clean 2×1-reconstructed Si(001) surface, band of the Si-H stretch of SiH2 bonded to C and Si (2 modes per cell) at the reacting site after the step SiH3CH3(g) → SiH2CH3* + H* (at the two atoms of one dimer (bare Si and bare Si)), cell area 2.4 nm² by DFT-PBEsol (remark: not checked against measurements; the product may have lower forms; rough, from few k-points) → integrated IR absorption intensity per cell, summed over both in-plane polarisations 260 km/mol
low-cristobalite SiO2(101) (single-silanol coverage: 4.9 nm⁻²), band of the wag of CH2 bonded to two C (one mode per cell) at the reacting site after the step O-H* + Si(nPr)Cl3 → O-Si(nPr)Cl2* + HCl, cell area 1.6 nm² by rev-vdW-DF2 (remark: not checked against measurements; the product may have lower forms) → IR band intensity per simulation cell (electric field along the surface normal) 0.2 km/mol